Computed values

NaLiBr$_{2}$ (P4/mmm) | DFT (LDA) | energy of mixing ΔE$_{mix}$ (reference states: NaBr and LiBr, both in space group Fm$\bar{3}$m): 32.01 meV atom⁻¹